First-principles data

Compound, Symmetry, Method, Enthalpy of formation [eV/atom]
orthorhombic ZnSr2SbS5, #36, r2SCAN, -1.34
tetragonal In4Ni15V, #123, r2SCAN, -0.09
Cs2CeTm2S6, C2/m, r2SCAN+rVV10, -2.14
tetragonal Sc8MgS4, #87, r2SCAN, -1.25
Y3AgS, Pnma, r2SCAN+rVV10, -1.03
Ag3SF, C2/m, r2SCAN, -0.55
monoclinic Pd2BaAs2, #11, r2SCAN, -0.84
triclinic C14H11N5, #2, r2SCAN+rVV10, 0.03